| Crystal | Symmetry | Theory | Unsigned quadrupole coupling constant (QCC) of As [MHz] | Highest ν_NQR(As) [MHz] |
|---|---|---|---|---|
| CuPtAsO6 | C2/c | r2SCAN+U | 31.0 | 15.9 |